{"compound": "orthorhombic palladium monosilicide", "space_group": "Pnma", "system": "0.2 at.% excess Pd", "method": "RPBE + dilute-defect thermodynamics", "remark": "the same calculation in r2SCAN missed its lab check on diffusion in compounds", "sum of effective vacancy formation and migration energies for Pd vacancy diffusion along b at 300 °C [eV]": 2.88, "sum of effective vacancy formation and migration energies for Si vacancy diffusion along b at 300 °C [eV]": 0.83, "apparent b-axis diffusion activation energy at 300 °C, Pd antisite–vacancy complex mechanism, formation plus migration [eV]": 0.80, "effective activation energy for diffusion via Pd interstitials along the b axis at 300 °C (formation + migration) [eV]": 2.37, "effective activation energy for diffusion via Si interstitials along the b axis at 300 °C (formation + migration) [eV]": 3.68}